DFT results

- Ti₄GeSb₂ (space group I4/mcm, tetragonal): r²SCAN modulus of rigidity 56 GPa, Young's modulus (Y) 140 GPa
- KAsSe₂ (space group Cc, monoclinic): r2SCAN+rVV10 modulus of rigidity 9 GPa, Young's modulus (Y) 23 GPa
- Ti₃C₂Sb (space group P6₃/mmc, hexagonal): PBEsol modulus of rigidity 101 GPa, Young's modulus (Y) 253 GPa
- ScTaOs2 (space group Fm-3m): r²SCAN modulus of rigidity 136 GPa, Young's modulus (Y) 345 GPa